Simulation summary

[r2SCAN on HSE06 geometries] monoclinic HfO₂, complex of strontium substituting for hafnium and tantalum substituting for hafnium, charge 0, spin 1/2, about C1 symmetry, nucleus: Hf with 7 O at 2.02 to 2.46 Å, 2.03 Å from the atom with the most spin (remark: the isotropic part lacks core polarization): isotropic hyperfine coupling constant of ¹⁷⁷Hf = -20.8 MHz, ¹⁷⁷Hf anisotropic hyperfine parameter b (A∥ = a + 2b) = -0.80 MHz